Calculated properties

compound & space group & case & functional & computed band-gap energy [eV] \\
\hline
NbMoB$_{2}$ & #38 & - & M06-SX & 0.00 \\
TaSnSe$_{2}$ & #194 & - & hybrid DFT (HSE06) & 0.00 \\
LuInCl$_{6}$ & #15 & - & HSEsol & 5.17 \\
Mg$_{6}$SnAl & #123 & (100) biaxial strain, ε$_{∥}$ = +1.5%, ε$_{⊥}$ = 0 & hybrid DFT (HSE06) & 0.00 \\
Pb$_{2}$MnO$_{3}$ & #164 & keeping the Ba$_{2}$MnO$_{3}$ lattice & hybrid DFT (HSE06) & 1.14 \\
SrCo2O3 & Cmmm & +1.12% shear strain between [001] and [010] & HSE03 & 0.00 \\
IrCoAl$_{2}$ & #123 & under biaxial strain of +1% in the (001) plane & SCAN & 0.00 \\
Nb$_{2}$MoRu & #123 & - & DFT-LDA & 0.00 \\